compound; space group; theory; remark; total energy with respect to the I4̄m2 structure [meV per atom]
O₄SnZr; Cmmm, no. 65; PET-OMAD-S (machine-learned potential); -; -45.32
MoNi₂Pt; I4/mmm, no. 139; HSE12s; doubtful: it includes the strain energy of another functional's geometry; 62.31